DFT results

When P$_{2}$TeS$_{6}$ in R3 is calculated with r²SCAN+rVV10, the bulk modulus is 22 GPa.
We ran r²SCAN on Y$_{2}$ZnIn in P4/mmm and found that its bulk modulus is 64 GPa.
When Na3AsS3 in P213 is calculated with r²SCAN, the bulk modulus is 25 GPa.
When LaRhGeF in P4/nmm is calculated with r²SCAN, the bulk modulus is 111 GPa.
When Ba$_{2}$GaO$_{3}$F in P4/nmm is calculated with r²SCAN, the bulk modulus is 95 GPa.
We ran r²SCAN+U on Y$_{2}$NiPdO$_{6}$ in P2$_{1}$/c and found that its bulk modulus is 187 GPa.
We ran r²SCAN on YIr3Si2 in Imma and found that its bulk modulus is 218 GPa.
We ran r²SCAN on Ti$_{5}$Re$_{24}$ in I$\bar{4}$3m and found that its bulk modulus is 330 GPa.
When Ti$_{2}$Ni$_{2}$Cu$_{2}$InAl in P$\bar{4}$m2 is calculated with r²SCAN, the bulk modulus is 157 GPa.
We ran r²SCAN on Ni$_{3}$GeB in P6$_{3}$/mmc and found that its bulk modulus is 204 GPa.
We ran r²SCAN on Co$_{3}$Ni$_{4}$Pd in C2/m and found that its bulk modulus is 206 GPa.
When Ba$_{3}$Ti$_{4}$O$_{9}$ in C2 is calculated with r²SCAN+U, the bulk modulus is 132 GPa.
When Ti$_{3}$CuAl$_{2}$C in Fd$\bar{3}$m is calculated with r²SCAN, the bulk modulus is 158 GPa.
When PdNTe in P2$_{1}$/c is calculated with r²SCAN+rVV10, the bulk modulus is 22 GPa.
When Ba$_{2}$CdB$_{6}$O$_{12}$ in R$\bar{3}$ is calculated with r²SCAN, the bulk modulus is 63 GPa.
When Ca$_{2}$LaAg$_{3}$ in P4/mmm is calculated with r²SCAN, the bulk modulus is 43 GPa.
When tetragonal pentaerythritol (C$_{5}$H$_{12}$O$_{4}$) is calculated with r²SCAN+rVV10, the bulk modulus is 24 GPa.
When LaCu$_{4}$As$_{3}$ in P4/mmm is calculated with r²SCAN, the bulk modulus is 97 GPa.
When spinel copper cobalt sulfide is calculated with r²SCAN, the bulk modulus is 124 GPa.
When pyrite-type PdN2 in Pa-3 is calculated with r²SCAN, the bulk modulus is 68 GPa.
We ran r²SCAN on Ag$_{3}$Sn in P6$_{3}$/mmc and found that its bulk modulus is 89 GPa.
We ran r²SCAN+rVV10 on MgSn$_{4}$Te$_{5}$ in R$\bar{3}$m and found that its bulk modulus is 48 GPa.
When Ca$_{3}$Pd$_{2}$Zn$_{4}$ in C2/m is calculated with r²SCAN, the bulk modulus is 53 GPa.
When Mn$_{2}$O(BO$_{3}$) in P2$_{1}$/c is calculated with r²SCAN+U, the bulk modulus is 139 GPa.